DFT results

- NbP (I41md), free-standing 0.66 nm thick (112) film, 6 atomic layers, unlike faces with the top one Nb-terminated, with 3.4 Cl atoms/nm² adsorbed in an ordered layer on the top face, 300 K, current along [1-10]: r2SCAN meta-GGA (remark: not checked against measurements; magnetic here, unlike the bulk, perhaps spuriously; functionals differ widely on its moments) ballistic Landauer conductance per unit width at μ − EF = -0.2 eV 1.87 G₀/nm, ballistic Landauer conductance per unit width at μ − EF = -0.1 eV 1.97 G₀/nm, ballistic Landauer conductance per unit width at μ − EF = +0.1 eV 2.33 G₀/nm, ballistic Landauer conductance per unit width at μ − EF = +0.2 eV 2.35 G₀/nm